Relaxed structures from a DFT study of these cases:
- an O vacancy with added N near the interface of HfO2/SiO2 on Si0.75Ge0.25(001) strained to Si
- an O vacancy near the interface of HfO2/SiO2 on Si0.75Ge0.25(001) strained to Si

They can include metastable forms and reference structures, such as a clean host or a free molecule. Learned potentials proposed many of the starting structures, and made any amorphous part.

A periodic cell (Ge22H4Hf33NO129Si100, net moment 1 μB), relaxed in r2SCAN:
289
Lattice="10.8885 0 0 0 10.8885 0 1.0626 -0.3853 38.1647" pbc="T T T"
O 2.851 2.779 0.08
O 8.321 8.146 0.125
Si 4.059 3.875 0.215
Si 9.486 9.282 0.192
Si 1.605 1.76 0.325
Si 2.012 7.068 0.288
Si 4.083 9.399 0.261
Si 7.216 6.99 0.395
Si 7.514 1.811 0.48
Si 9.156 3.579 0.471
Ge 2.842 0.066 1.527
Si 0.259 8.152 1.486
Si 8.529 0.064 1.63
Si 5.691 2.789 1.598
Si 3.085 5.52 1.634
Ge 5.599 8.195 1.618
Ge 8.32 5.398 1.718
Ge 0.077 2.769 1.759
Si 4.307 1.387 2.919
Si 9.827 6.799 2.938
Ge 1.57 4.225 2.985
Si 1.533 9.535 2.955
Ge 7.031 9.626 2.956
Si 6.931 4.106 3.121
Si 4.35 6.822 3.1
Si 9.779 1.307 3.167
Ge 2.946 2.747 4.34
Ge 8.42 8.166 4.322
Si 5.624 0.057 4.359
Si 8.358 2.729 4.417
Si 0.214 5.523 4.421
Si 2.924 8.216 4.357
Si 0.274 -0.033 4.455
Si 5.669 5.489 4.5
Si 6.984 1.384 5.738
Si 1.58 6.869 5.738
Si 9.752 9.526 5.746
Si 1.605 1.38 5.785
Si 4.275 4.117 5.76
Si 9.749 4.111 5.765
Si 7.069 6.844 5.803
Si 4.296 9.566 5.753
Ge 8.364 0.006 7.108
Si 0.226 2.744 7.137
Ge 5.621 2.734 7.133
Ge 2.927 5.495 7.137
Si 5.687 8.217 7.136
Si 2.978 0.061 7.157
Si 8.425 5.483 7.165
Ge 11.078 8.164 7.151
Si 9.743 1.372 8.484
Si 1.565 4.116 8.518
Ge 7.008 4.13 8.534
Si 4.359 6.833 8.496
Ge 1.574 9.583 8.523
Si 4.304 1.392 8.58
Si 9.735 6.822 8.585
Si 7.013 9.564 8.55
Si 11.028 0.019 9.893
Si 5.7 0.06 9.94
Ge 8.358 2.67 9.922
Si 2.962 2.818 9.896
Si 5.647 5.491 9.938
Si 11.126 5.463 9.91
Ge 3.014 8.197 9.889
Si 8.361 8.205 9.926
Si 1.563 1.402 11.103
Si 9.715 4.104 11.197
Si 1.655 6.808 11.243
Si 6.986 6.862 11.283
Si 4.38 9.573 11.268
Si 9.683 9.562 11.337
Si 7.013 1.349 11.436
Si 4.335 4.133 11.361
Ge 2.958 0.121 12.496
Ge 11.047 2.669 12.501
Si 11.196 8.198 12.525
Ge 8.378 5.462 12.606
Si 3.02 5.565 12.713
Si 5.694 2.792 12.804
Ge 5.654 8.212 12.755
Si 8.298 -0.067 12.858
Ge 1.57 4.081 13.818
Si 9.888 6.815 13.85
Si 1.595 9.631 13.837
Si 9.718 1.376 14.017
Si 4.263 1.38 14.054
Si 7.01 4.252 14.179
Si 4.242 6.958 14.244
Ge 6.894 9.515 14.444
N 9.255 7.681 15.102
Si 0.477 0.242 15.241
Si 2.615 2.536 15.195
Si 10.951 5.218 15.178
Si 8.697 3.037 15.306
Si 3.126 8.799 15.382
Si 4.914 10.473 15.421
Si 6.022 6.034 15.525
O 1.541 1.407 15.69
O 9.829 4.15 15.771
Si 7.816 7.74 15.901
H 0.757 5.902 16.286
O 3.039 3.349 16.536
O 8.174 2.243 16.637
O 11.047 10.363 16.649
H 5.18 0.025 16.822
O 2.247 8.656 16.805
O 5.31 5.584 16.945
O 8.22 7.841 17.51
Si 1.039 9.408 17.632
Si 2.592 3.414 18.09
O 6.489 3.561 18.073
Si 7.872 2.718 18.157
O 1.075 4.036 18.233
O 9.973 5.922 18.189
Si 5.364 4.701 18.288
O 10.852 8.372 18.261
Si 9.516 7.463 18.432
O 2.647 1.919 18.692
O 9.244 3.456 18.654
O 3.852 4.251 18.723
Si 10.494 4.511 18.817
O 1.761 10.286 18.801
O 7.478 1.477 19.097
O 5.962 5.577 19.511
Si 1.995 0.78 19.629
O 11.422 1.37 20.049
O 8.935 7.643 19.956
O 6.7 10.052 20.161
Si 7.539 0.547 20.41
O 10.713 4.739 20.395
O 9.132 0.268 20.636
O 2.884 0.563 20.964
Si 6.394 5.17 21.016
Si 10.394 1.057 21.231
O 7.84 4.517 21.277
Si 9.177 7.97 21.511
Hf 6.017 8.77 21.479
O 5.28 4.135 21.62
O 6.396 6.636 21.732
O 7.049 1.228 21.786
O 3.244 5.743 21.831
O 10.332 8.966 21.817
Hf 9.723 4.465 22.014
O 10.026 2.421 22.102
O 4.164 8.203 22.057
O 2.833 3.128 22.294
O 1.555 7.705 22.301
O 7.834 8.555 22.321
Si 3.873 4.346 22.353
O 9.342 6.572 22.374
O 11.094 0.295 22.483
Si 3.011 7.173 22.537
O 5.407 10.244 22.729
Hf 3.115 1.026 22.878
O 11.29 4.805 23.328
Hf 0.708 9.235 23.302
O 2.605 9.957 23.43
Hf 7.555 6.611 23.568
Hf 6.567 0.831 23.675
O 4.865 1.907 23.721
O 1.605 1.804 23.906
O 3.824 4.564 24.014
O 6.45 4.966 24.004
Hf 10.438 1.527 24.129
O 8.405 1.941 24.179
O 8.848 4.833 24.163
O 3.329 7.184 24.213
O 5.857 7.582 24.26
Hf 4.436 9.182 24.298
Hf 1.836 3.814 24.354
O 11.465 7.819 24.824
Hf 10.416 6.029 24.902
O 10.645 10.585 24.894
O 8.724 7.445 24.993
O 6.219 10.127 25.044
O 3.713 0.292 25.25
Hf 7.49 3.571 25.191
Hf 5.016 5.883 25.167
O 10.995 3.045 25.43
O 1.362 5.462 25.643
O 6.554 1.648 25.69
Hf 4.515 2.16 25.863
O 2.705 2.996 26.079
O 5.567 3.975 26.117
Hf 2.144 7.297 26.183
O 3.703 8.744 26.2
O 6.693 6.238 26.495
O 3.74 5.995 26.684
O 8.599 9.754 26.693
O 9.792 5.98 26.788
Hf 6.816 -0.264 26.908
O 1.451 0.752 27.023
Hf 8.287 7.566 26.974
O 1.27 9.097 27.041
Hf 10.518 10.401 26.955
O 7.983 3.728 27.081
Hf 3.015 10.448 27.08
O 9.917 1.43 27.197
Hf 0.933 2.692 27.331
O 4.677 0.888 27.524
O 6.483 8.802 27.718
Hf 6.499 4.891 28.068
O 1.933 6.883 28.244
O 9.958 7.926 28.204
O 7.253 1.113 28.345
O 10.379 3.886 28.37
Hf 8.868 2.468 28.543
O 2.228 3.774 28.494
O 4.888 3.667 28.655
Hf 3.372 5.452 28.67
O 8.015 6.143 28.724
Hf 9.95 5.828 28.919
O 5.215 6.378 29.014
O 2.763 9.692 29.043
O 10.613 10.316 29.038
Hf 0.823 8.489 29.147
Hf 5.584 1.861 29.361
O 0.916 1.845 29.516
O 7.29 3.44 29.569
Hf 5.755 8.315 29.552
O 5.399 10.465 29.824
O 3.718 1.485 30.065
O 11.062 6.91 30.285
O 9.266 1.853 30.44
Hf 2.349 2.948 30.367
O 7.375 8.19 30.525
O 2.89 5.095 30.555
Hf 3.599 10.342 30.689
Hf 10.89 0.467 30.75
O 9.528 4.64 30.899
O 4.397 8.45 31.057
O 0.904 9.339 31.054
O 5.843 2.476 31.401
Hf 7.918 3.217 31.557
O 1.937 0.832 31.768
O 1.044 3.661 31.821
Si 10.566 4.478 32.118
Si 7.701 8.383 32.096
O 3.493 3.357 32.236
O 7.062 4.906 32.226
Hf 11.152 7.841 32.301
O 9.871 0.072 32.444
O 2.381 7.188 32.425
O 9.159 7.819 32.367
O 7.451 9.93 32.473
Hf 2.5 5.16 32.624
Si 4.824 2.576 32.673
O 7.794 1.683 32.797
O 11.221 5.787 32.789
O 6.488 7.568 32.908
O 3.202 9.814 32.867
O 4.252 1.093 33.05
Si 8.397 0.223 33.084
O 4.713 5.919 33.103
Hf 4.044 7.927 33.119
Si 2.739 0.452 33.154
O 9.74 3.562 33.215
Si 6.363 5.915 33.241
O 5.437 3.299 34.002
O 11.195 8.703 34.088
O 1.916 0.761 34.472
O 2.425 5.168 34.588
O 8.25 0.039 34.708
O 7.178 5.819 34.654
Si 9.966 3.415 34.874
O 3.406 7.585 34.979
O 11.496 2.868 35.208
O 8.777 2.486 35.42
O 9.628 4.895 35.417
O 9.254 7.454 35.394
O 3.479 2.531 35.481
Si 5.107 2.783 35.528
Si 10.752 8.123 35.517
Si 1.947 1.951 35.583
Si 8.482 6.045 35.607
Si 2.428 6.424 35.602
Si 7.793 1.218 35.712
O 6.181 1.548 35.672
O 11.811 6.959 35.891
O 5.445 3.787 36.772
O 10.812 9.207 36.759
O 1.854 1.267 37.049
O 2.843 5.852 37.071
O 7.869 5.977 37.111
O 8.118 0.753 37.217
H 5.797 9.585 37.219
H 10.725 3.632 37.323
O 4.033 7.912 37.956

A periodic cell (Ge22H4Hf33NO129Si100, charge +1), relaxed in r2SCAN:
289
Lattice="10.8885 0 0 0 10.8885 0 1.0626 -0.3853 38.1647" pbc="T T T"
O 2.846 2.776 0.099
O 8.317 8.145 0.146
Si 4.053 3.872 0.205
Si 9.483 9.28 0.181
Si 1.595 1.759 0.312
Si 2.004 7.062 0.27
Si 4.078 9.399 0.259
Si 7.212 6.986 0.385
Si 7.508 1.809 0.464
Si 9.152 3.581 0.466
Ge 2.833 0.064 1.53
Si 0.253 8.147 1.485
Si 8.521 0.062 1.623
Si 5.686 2.784 1.595
Si 3.074 5.515 1.628
Ge 5.594 8.19 1.62
Ge 8.311 5.393 1.726
Ge 0.068 2.763 1.76
Si 4.301 1.383 2.915
Si 9.817 6.798 2.938
Ge 7.025 9.624 2.949
Ge 1.561 4.221 2.978
Si 1.524 9.529 2.953
Si 6.92 4.098 3.122
Si 4.338 6.815 3.093
Si 9.767 1.302 3.163
Ge 2.938 2.743 4.347
Ge 8.409 8.167 4.335
Si 5.617 0.051 4.364
Si 8.348 2.721 4.421
Si 0.203 5.513 4.426
Si 2.914 8.208 4.359
Si 0.263 -0.038 4.457
Si 5.653 5.481 4.501
Si 6.979 1.373 5.742
Si 1.57 6.858 5.74
Si 1.591 1.375 5.785
Si 4.263 4.112 5.769
Si 9.736 4.103 5.765
Si 7.045 6.838 5.802
Si 9.746 9.526 5.758
Si 4.289 9.556 5.75
Ge 8.358 0.006 7.135
Si 0.213 2.74 7.149
Ge 5.615 2.724 7.145
Si 2.97 0.049 7.155
Ge 2.908 5.483 7.159
Si 8.41 5.48 7.159
Si 5.662 8.202 7.152
Ge 11.072 8.154 7.167
Si 9.74 1.378 8.51
Si 1.544 4.105 8.539
Ge 7.003 4.13 8.527
Si 4.325 6.824 8.525
Ge 1.574 9.578 8.525
Si 4.291 1.374 8.576
Si 9.722 6.804 8.585
Si 7.009 9.536 8.551
Si 5.691 0.029 9.931
Si 11.039 0.01 9.913
Si 2.946 2.794 9.904
Si 11.093 5.451 9.944
Ge 2.968 8.179 9.949
Si 8.361 8.185 9.943
Ge 8.36 2.706 9.954
Si 5.635 5.475 9.951
Si 1.553 1.396 11.135
Si 9.701 4.122 11.282
Si 1.563 6.811 11.303
Si 6.988 6.833 11.287
Si 4.376 9.556 11.28
Si 9.697 9.55 11.342
Si 7 1.345 11.383
Si 4.308 4.112 11.352
Ge 2.955 0.101 12.537
Ge 11.053 2.657 12.578
Si 2.969 5.541 12.696
Ge 8.328 5.479 12.739
Si 11.099 8.176 12.671
Si 8.332 -0.023 12.792
Si 5.668 2.736 12.763
Ge 5.689 8.184 12.784
Ge 1.561 4.088 13.884
Si 1.639 9.578 13.879
Si 4.297 1.333 14.08
Si 9.755 1.308 14.075
Si 9.751 6.867 14.075
Si 6.962 4.111 14.171
Si 4.224 6.898 14.18
Ge 7.054 9.513 14.349
Si 0.541 0.156 15.33
Si 2.633 2.511 15.253
Si 8.691 2.974 15.343
Si 10.916 5.225 15.256
Si 3.258 8.755 15.363
Si 5.072 10.417 15.407
Si 5.826 5.769 15.528
O 1.554 1.377 15.713
Si 8.28 7.812 15.709
O 9.817 4.099 15.775
N 7.084 6.734 15.883
H 0.806 5.818 16.36
O 3.038 3.298 16.598
O 8.16 2.201 16.671
O 11.226 10.23 16.733
H 5.313 -0.041 16.813
O 2.491 8.628 16.828
O 4.997 5.355 16.871
O 9.019 8.154 17.134
Si 1.31 9.343 17.718
O 6.443 3.551 18.032
Si 7.832 2.731 18.176
Si 2.569 3.369 18.152
O 1.043 3.96 18.236
O 10.046 5.917 18.151
Si 5.274 4.644 18.291
Si 9.827 7.507 18.391
O 11.279 8.229 18.434
O 9.202 3.488 18.644
O 2.667 1.882 18.741
O 3.797 4.199 18.832
Si 10.486 4.496 18.821
O 2.014 10.25 18.847
O 7.433 1.511 19.128
O 5.925 5.572 19.445
Si 2.074 0.741 19.703
O 9.018 7.737 19.799
O 0.56 1.237 20.044
O 6.653 10.075 20.135
Si 7.519 0.548 20.415
O 10.716 4.741 20.386
O 9.115 0.255 20.589
O 2.936 0.568 21.047
Si 6.377 5.189 20.96
Si 10.38 1.021 21.214
O 7.823 4.53 21.22
Si 9.194 7.991 21.397
Hf 5.99 8.802 21.47
O 5.279 4.154 21.592
O 6.379 6.662 21.661
O 10.363 8.955 21.749
O 7.067 1.213 21.805
O 3.244 5.752 21.819
O 10.025 2.413 22.045
Hf 9.701 4.456 21.996
O 4.141 8.226 22.036
O 9.315 6.578 22.243
O 7.85 8.573 22.212
O 2.847 3.135 22.325
Si 3.883 4.36 22.349
O 1.542 7.693 22.308
O 11.032 0.276 22.498
Si 3.006 7.18 22.525
O 5.385 10.276 22.735
Hf 3.147 1.03 22.962
O 11.283 4.807 23.301
Hf 0.689 9.229 23.287
O 2.579 9.949 23.45
Hf 7.572 6.635 23.491
Hf 6.573 0.846 23.695
O 4.901 1.959 23.746
O 1.582 1.809 23.892
O 3.833 4.596 24.006
O 6.463 5.005 23.973
Hf 10.427 1.534 24.116
O 8.852 4.857 24.102
O 8.402 1.98 24.159
O 3.34 7.202 24.201
O 5.872 7.612 24.195
Hf 1.839 3.824 24.328
Hf 4.432 9.187 24.283
O 11.454 7.822 24.818
Hf 10.422 6.026 24.887
O 8.723 7.446 24.943
O 10.629 10.597 24.892
O 6.212 10.142 25.049
Hf 5.031 5.918 25.138
O 3.708 0.336 25.211
Hf 7.495 3.602 25.167
O 10.991 3.07 25.414
O 1.372 5.474 25.621
O 6.577 1.665 25.705
Hf 4.537 2.197 25.882
O 2.71 3.005 26.054
O 5.582 4.008 26.085
Hf 2.148 7.311 26.163
O 3.708 8.767 26.184
O 6.693 6.265 26.477
O 3.752 6.017 26.663
O 8.596 9.76 26.677
O 9.781 5.984 26.762
Hf 6.812 -0.255 26.913
Hf 8.29 7.578 26.937
Hf 10.514 10.412 26.943
O 1.447 0.769 27.006
O 1.272 9.112 27.022
O 7.989 3.748 27.061
Hf 3.012 10.468 27.056
O 9.916 1.445 27.185
Hf 0.93 2.708 27.306
O 4.684 0.881 27.509
O 6.489 8.804 27.711
Hf 6.501 4.907 28.043
O 1.932 6.891 28.225
O 9.967 7.934 28.174
O 7.259 1.121 28.347
O 10.382 3.903 28.357
Hf 8.868 2.486 28.528
O 2.232 3.78 28.474
O 4.895 3.654 28.604
Hf 3.369 5.462 28.642
O 8.015 6.161 28.703
Hf 9.947 5.845 28.899
O 5.214 6.376 29.002
O 2.763 9.707 29.016
O 10.61 10.324 29.029
Hf 0.826 8.502 29.127
Hf 5.59 1.868 29.352
O 0.915 1.856 29.505
Hf 5.76 8.314 29.539
O 7.288 3.458 29.556
O 5.399 10.467 29.81
O 3.722 1.493 30.054
Hf 2.35 2.956 30.35
O 11.057 6.93 30.271
O 9.266 1.869 30.428
O 2.897 5.103 30.534
O 7.377 8.193 30.52
Hf 10.89 0.48 30.734
Hf 3.596 10.347 30.667
O 9.526 4.654 30.891
O 4.395 8.454 31.042
O 0.917 9.352 31.038
O 5.846 2.488 31.391
Hf 7.92 3.23 31.54
O 1.94 0.846 31.757
O 1.048 3.678 31.805
Si 10.568 4.493 32.104
Si 7.701 8.397 32.087
O 3.494 3.37 32.224
O 7.067 4.916 32.224
Hf 11.153 7.856 32.279
O 9.874 0.08 32.431
O 2.382 7.202 32.413
O 9.161 7.838 32.366
O 7.449 9.945 32.461
Hf 2.503 5.174 32.599
Si 4.824 2.589 32.66
O 7.8 1.7 32.793
O 11.223 5.802 32.775
O 6.49 7.582 32.905
O 3.209 9.827 32.855
Si 8.399 0.236 33.067
Si 2.743 0.464 33.14
O 4.254 1.112 33.053
O 4.714 5.931 33.091
Hf 4.047 7.941 33.1
O 9.751 3.574 33.209
Si 6.364 5.929 33.231
O 5.434 3.312 33.995
O 11.2 8.706 34.081
O 1.919 0.77 34.462
O 2.423 5.173 34.571
O 7.176 5.829 34.65
O 8.255 0.048 34.695
Si 9.97 3.423 34.861
O 3.41 7.592 34.971
O 11.496 2.877 35.215
O 8.784 2.495 35.422
O 9.63 4.9 35.417
O 9.255 7.459 35.401
O 3.48 2.536 35.493
Si 5.106 2.789 35.514
Si 10.758 8.123 35.504
Si 1.947 1.957 35.57
Si 8.482 6.048 35.594
Si 2.432 6.429 35.579
Si 7.797 1.227 35.693
O 6.185 1.558 35.668
O 11.818 6.965 35.895
O 5.441 3.785 36.773
O 10.809 9.205 36.758
O 1.849 1.27 37.043
O 2.848 5.852 37.056
O 7.87 5.976 37.106
O 8.115 0.757 37.205
H 5.795 9.589 37.222
H 10.731 3.651 37.329
O 4.027 7.913 37.967

A periodic cell (Ge22H4Hf33NO129Si100, net moment 1 μB), relaxed in r2SCAN:
289
Lattice="10.8885 0 0 0 10.8885 0 1.0626 -0.3853 38.1647" pbc="T T T"
O 2.815 2.746 0.069
O 8.282 8.12 0.115
Si 4.021 3.842 0.219
Si 9.449 9.252 0.196
Si 1.568 1.729 0.317
Si 1.967 7.034 0.29
Si 4.036 9.367 0.261
Si 7.178 6.963 0.39
Si 7.474 1.78 0.48
Si 9.112 3.548 0.472
Ge 2.795 0.032 1.523
Si 0.21 8.112 1.488
Si 8.482 0.028 1.625
Si 5.644 2.748 1.596
Si 3.037 5.481 1.629
Ge 5.554 8.158 1.609
Ge 10.923 2.729 1.749
Ge 8.27 5.367 1.715
Si 4.258 1.349 2.92
Si 9.771 6.764 2.945
Si 1.485 9.498 2.95
Ge 1.521 4.186 2.98
Ge 6.982 9.589 2.95
Si 6.88 4.069 3.113
Si 4.303 6.784 3.089
Si 9.731 1.271 3.158
Ge 2.892 2.706 4.336
Ge 8.36 8.13 4.327
Si 2.873 8.17 4.343
Si 5.572 0.011 4.351
Si 8.304 2.688 4.402
Si 0.16 5.478 4.413
Si 0.219 10.815 4.447
Si 5.613 5.446 4.49
Si 6.932 1.342 5.724
Si 1.526 6.824 5.727
Si 4.242 9.514 5.739
Si 9.698 9.491 5.747
Si 1.546 1.337 5.779
Si 4.218 4.078 5.755
Si 9.688 4.068 5.752
Si 6.998 6.801 5.802
Si 2.92 0.001 7.132
Ge 8.309 -0.025 7.102
Ge 5.564 2.686 7.114
Si 11.045 2.7 7.126
Ge 2.86 5.447 7.129
Si 8.364 5.44 7.145
Ge 11.027 8.117 7.136
Si 5.606 8.161 7.14
Si 4.242 1.329 8.543
Si 9.687 1.336 8.494
Si 1.491 4.069 8.508
Ge 6.949 4.085 8.51
Si 4.261 6.784 8.517
Ge 1.52 9.533 8.514
Si 6.958 9.511 8.523
Si 9.683 6.77 8.562
Si 2.874 2.728 9.845
Si 5.639 -0.001 9.898
Si 10.984 -0.034 9.879
Ge 8.306 2.66 9.916
Si 5.571 5.425 9.907
Si 11.054 5.417 9.91
Ge 2.902 8.135 9.931
Si 8.318 8.163 9.888
Si 1.49 1.348 11.12
Si 9.666 4.073 11.232
Si 6.941 6.807 11.21
Si 4.309 9.537 11.246
Si 4.227 4.037 11.28
Si 1.495 6.777 11.315
Si 9.641 9.516 11.318
Si 6.95 1.303 11.37
Ge 2.889 0.047 12.496
Ge 10.987 2.618 12.523
Si 2.903 5.441 12.637
Ge 8.279 5.435 12.599
Si 5.573 2.678 12.705
Si 11.01 8.149 12.67
Ge 5.63 8.152 12.671
Si 8.287 -0.062 12.776
Ge 1.494 4.022 13.87
Si 1.586 9.522 13.875
Si 6.767 4.236 14.016
Si 4.38 6.658 14.044
Si 9.625 6.803 14.047
Si 4.234 1.262 14.058
Si 9.655 1.338 14.059
Ge 6.995 9.431 14.309
N 5.664 5.498 14.637
Si 2.604 2.467 15.211
Si 10.825 5.187 15.182
Si 0.487 0.167 15.28
Si 8.514 3.039 15.282
Si 3.253 8.602 15.323
Si 5.01 10.307 15.349
O 1.518 1.358 15.736
O 9.674 4.127 15.748
Si 8.143 7.721 15.68
Si 6.066 6.594 15.905
H 0.699 5.796 16.293
O 3.064 3.287 16.539
O 8.072 2.231 16.642
O 11.15 10.23 16.686
H 5.24 -0.158 16.762
O 2.449 8.623 16.803
O 8.833 8.026 17.161
O 5.404 6.072 17.288
Si 1.27 9.383 17.657
O 6.492 3.751 17.922
Si 7.812 2.811 18.132
Si 2.631 3.441 18.088
O 1.091 4.005 18.215
O 10.065 5.929 18.179
Si 5.385 4.854 18.35
Si 9.783 7.51 18.384
O 11.196 8.302 18.395
O 9.222 3.499 18.609
O 3.859 4.373 18.653
O 2.751 2.004 18.805
Si 10.518 4.496 18.801
O 1.98 10.344 18.762
O 7.35 1.657 19.156
Si 2.099 0.806 19.667
O 6.002 5.531 19.659
O 9.001 7.73 19.818
O 0.597 1.314 20.048
O 6.689 10.135 20.152
Si 7.519 0.64 20.404
O 10.73 4.71 20.379
O 9.126 0.371 20.543
O 2.943 0.577 21.026
Si 10.411 1.071 21.207
Si 6.426 5.146 21.15
O 7.869 4.49 21.384
Si 9.22 7.996 21.407
Hf 6.043 8.824 21.47
O 5.315 4.1 21.724
O 10.403 8.959 21.723
O 7.082 1.261 21.822
O 6.422 6.651 21.791
O 3.308 5.751 21.851
Hf 9.777 4.484 22.03
O 10.079 2.44 22.09
O 4.202 8.227 22.057
O 7.888 8.595 22.231
O 9.354 6.598 22.277
O 1.597 7.701 22.3
O 2.845 3.147 22.361
Si 3.898 4.354 22.415
O 11.039 0.281 22.483
Si 3.058 7.186 22.541
O 5.44 10.273 22.741
Hf 3.156 1.031 22.947
O 11.334 4.843 23.341
Hf 0.722 9.23 23.274
O 2.611 9.956 23.441
Hf 7.619 6.655 23.559
Hf 6.601 0.865 23.704
O 4.907 1.948 23.754
O 1.604 1.795 23.913
O 6.502 5.016 24.015
Hf 10.451 1.526 24.124
O 3.845 4.592 24.065
O 8.43 1.985 24.18
O 8.895 4.883 24.162
O 3.38 7.208 24.216
O 5.914 7.626 24.274
Hf 4.472 9.195 24.3
Hf 1.854 3.814 24.373
O 11.508 7.825 24.814
Hf 10.46 6.043 24.934
O 10.652 10.583 24.891
O 8.779 7.482 24.995
O 6.24 10.159 25.059
O 3.731 0.327 25.227
Hf 7.531 3.61 25.196
Hf 5.065 5.925 25.175
O 11.011 3.064 25.43
O 6.597 1.677 25.714
O 1.402 5.474 25.67
Hf 4.558 2.196 25.886
O 2.729 2.994 26.087
O 5.608 4.007 26.115
Hf 2.184 7.317 26.185
O 3.737 8.774 26.201
O 6.73 6.26 26.506
O 3.783 6.027 26.69
O 8.615 9.77 26.706
O 9.811 5.991 26.803
Hf 6.83 -0.25 26.929
O 1.462 0.764 27.011
Hf 8.313 7.588 26.981
O 1.293 9.108 27.036
Hf 10.537 10.412 26.952
O 8.015 3.751 27.089
Hf 3.033 10.471 27.072
O 9.932 1.443 27.197
Hf 0.945 2.702 27.335
O 4.705 0.885 27.517
O 6.502 8.809 27.724
Hf 6.524 4.905 28.074
O 1.968 6.904 28.246
O 9.979 7.94 28.209
O 7.275 1.123 28.362
O 10.4 3.898 28.378
Hf 8.888 2.48 28.549
O 2.245 3.784 28.49
O 4.91 3.663 28.63
Hf 3.39 5.46 28.666
O 8.034 6.16 28.735
Hf 9.964 5.837 28.933
O 5.235 6.377 29.022
O 2.778 9.716 29.034
O 10.633 10.327 29.034
Hf 0.845 8.5 29.147
Hf 5.603 1.871 29.369
O 0.928 1.853 29.505
O 7.304 3.451 29.572
Hf 5.763 8.319 29.553
O 5.416 10.476 29.825
O 3.731 1.497 30.055
O 11.086 6.918 30.284
O 9.285 1.867 30.444
Hf 2.358 2.955 30.364
O 2.909 5.098 30.549
O 7.382 8.189 30.523
Hf 10.902 0.474 30.748
Hf 3.614 10.354 30.686
O 9.535 4.655 30.899
O 4.401 8.458 31.052
O 0.914 9.346 31.053
O 5.849 2.487 31.401
Hf 7.929 3.225 31.562
O 1.947 0.84 31.756
O 1.048 3.671 31.812
Si 10.57 4.487 32.118
Si 7.705 8.382 32.094
O 3.493 3.359 32.232
O 7.06 4.911 32.217
Hf 11.157 7.85 32.303
O 9.875 0.069 32.434
O 2.383 7.196 32.421
O 9.164 7.817 32.359
O 7.455 9.929 32.463
Hf 2.506 5.166 32.618
Si 4.825 2.581 32.671
O 7.798 1.681 32.787
O 11.226 5.794 32.789
O 6.489 7.57 32.905
O 3.203 9.818 32.862
O 4.256 1.095 33.037
Si 8.401 0.221 33.075
Si 2.741 0.456 33.147
O 4.709 5.923 33.09
Hf 4.043 7.933 33.122
O 9.738 3.565 33.206
Si 6.359 5.917 33.233
O 5.429 3.303 34.004
O 11.182 8.707 34.091
O 1.904 0.76 34.455
O 2.426 5.16 34.578
O 7.168 5.811 34.645
O 8.25 0.034 34.697
Si 9.956 3.409 34.87
O 3.402 7.574 34.976
O 11.486 2.864 35.199
O 8.764 2.479 35.407
O 9.618 4.889 35.409
O 9.24 7.443 35.386
O 3.467 2.517 35.471
Si 5.093 2.772 35.526
Si 10.738 8.114 35.516
Si 1.933 1.942 35.575
Si 8.469 6.035 35.603
Si 2.419 6.413 35.597
Si 7.782 1.209 35.702
O 6.17 1.536 35.653
O 11.801 6.948 35.871
O 5.424 3.763 36.779
O 10.791 9.185 36.766
O 1.829 1.245 37.033
O 2.815 5.826 37.064
O 7.844 5.955 37.099
O 8.097 0.737 37.204
H 5.747 9.551 37.215
H 10.674 3.594 37.319
O 3.98 7.884 37.96
